Zn at the Σ5 (210)[001] symmetric tilt grain boundary in bcc W, substituting for W 0.3 Å from the boundary plane, one solute atom per 0.90 nm² by DFT-r2SCAN (remark: this method missed its lab check) => impurity segregation energy with respect to the substitutional position in bulk W (negative = attractive) -1.27 eV